DFT-r2SCAN gives ε-dititanium nitride (110) a workfunction of 3.60 eV.
DFT-r2SCAN gives SrNi<sub>2</sub>Pt<sub>3</sub> (11-20) (space group P6/mmm, #191) a workfunction of 4.05 eV.
DFT-r2SCAN predicts that the (041) surface of Cr2AlB2 (space group Cmmm) has a workfunction of 4.72 eV.
r²SCAN+rVV10 predicts that the (11-20) surface of Y2ReAl3 (space group R-3m) has a workfunction of 3.95 eV.
DFT-PBEsol predicts that Ti<sub>6</sub>ZnSb (201) (space group Pm-3, #200) has a workfunction of 4.00 eV.
DFT-r2SCAN predicts that the (101) surface of PbThN (space group P4/nmm) has a workfunction of 3.36 eV.
r²SCAN+rVV10 predicts that CaCr<sub>4</sub>C<sub>4</sub> (130) (space group I4/m, #87) has a workfunction of 3.65 eV.
DFT-r2SCAN gives AcPd<sub>2</sub>Al<sub>5</sub> (121) (space group Immm, #71) a workfunction of 4.01 eV.
DFT-r2SCAN predicts that the (001) surface of Pd3Bi2Te2 (space group C2/m) has a workfunction of 4.59 eV.
DFT-r2SCAN predicts that ZrTi<sub>2</sub>Bi (130) (space group Cmcm, #63) has a workfunction of 3.39 eV.
r²SCAN+rVV10 predicts that the (110) surface of Hf2SnSb3 (space group P-4m2) has a workfunction of 4.54 eV.
DFT-r2SCAN gives the (110) surface of Sc4Sb3 (space group I-43d) a workfunction of 3.24 eV.
DFT-r2SCAN predicts that the (121) surface of Cu3Au2 (space group P4/m) has a workfunction of 4.94 eV.
DFT-r2SCAN predicts that Zr<sub>2</sub>Sb (001) (space group I4/mmm, #139) has a workfunction of 3.26 eV.
r²SCAN+rVV10 predicts that Y<sub>4</sub>Ga<sub>2</sub>O (112) (space group I4/mmm, #139) has a workfunction of 3.87 eV.
DFT-PBEsol predicts that TbDy<sub>2</sub>Pd (110) (space group Pnma, #62) has a workfunction of 3.38 eV.
DFT-r2SCAN gives ZrAu<sub>2</sub> (110) (space group I4/mmm, #139) a workfunction of 4.38 eV.
r²SCAN+rVV10 gives Zr<sub>2</sub>Ag (103) (space group I4/mmm, #139) a workfunction of 4.02 eV.
DFT-r2SCAN gives the (01-16) surface of Nb2W3Mo4 (space group P-3m1) a workfunction of 4.00 eV.
DFT-r2SCAN predicts that the (101) surface of YZrMn4Ge4 (space group P4/mmm) has a workfunction of 4.57 eV.
DFT-r2SCAN predicts that Ti<sub>2</sub>NbZn (110) (space group Fm-3m, #225) has a workfunction of 4.26 eV.
DFT-r2SCAN predicts that ZrTi<sub>3</sub> (20-21) (space group P6<sub>3</sub>/mmc, #194) has a workfunction of 3.86 eV.
DFT-r2SCAN gives the (001) surface of Al12Pb (space group I4/mmm) a workfunction of 4.08 eV.
RPBE gives YCo<sub>3</sub>B<sub>2</sub> (10-11) (space group P6/mmm, #191) (spin-restricted) a workfunction of 3.79 eV.